| formula | space group | system | theory | remark | result |
|---|---|---|---|---|---|
| Ga₂Al₃AsSb₄ | P1, triclinic | Al-site Pb (site 2 of 3), substituted fraction x = 1/12 | r2SCAN+rVV10 | - | calculated largest eigenvalue gap in the neighborhood of the Fermi level 0.572 eV; calculated HOMO-LUMO energy gap ΔEHL 0.000 eV |
| Ti₆MoCu | I4/mmm, tetragonal | neutral Mo vacancy, calculated in a cell of 32 atoms | DFT-r2SCAN | - | DOS near EF (about ±0.4 eV) 1.268 states/eV per atom |
| Hf₃ScAs₂ | P-4m2, tetragonal | - | DFT (LDA) | doubtful | DOS near EF (about ±0.4 eV) 0.634 states/eV per atom |
| Hf₇PdN₈ | Cm, monoclinic | distant pair | DFT-PBEsol | doubtful: a label or description may not fit the structure that was computed | DOS near EF (about ±0.4 eV) 0.235 states/eV per atom; E_int of the pair (< 0 for attraction) -0.481 eV |
| Zr₃O | R-3c, rhombohedral | - | MS-PBEl | - | DOS near EF (about ±0.4 eV) 0.559 states/eV per atom |
| ErIr₂Si₂ | I4/mmm, tetragonal | Ir-site Rh, x_Rh = 10% | TASK | doubtful: the cells may be in different spin or electronic states, so their differences needn't come from the stated change | DOS near EF (about ±0.4 eV) 0.748 states/eV per atom; spin polarisation of the electronic states near the Fermi level -65.34 %; net magnetic moment of the simulation cell (spin only) 14.04 μ_B; largest on-site spin moment 2.746 μ_B |
| Cs₂TeI₄ | I4/mmm, tetragonal | Te-site Bi, substituted fraction x = 1/4 | HLE17 | - | net magnetic moment of the simulation cell (spin only) 1 μ_B; largest on-site spin moment 0.485 μ_B |
| Ga₄Al₄N₇P | Cm, monoclinic | neutral N vacancy (site 7 of 7), supercell size: 32 atoms, reference: pure elements | DFT-r2SCAN | - | defect formation enthalpy ΔHf 5.50 eV |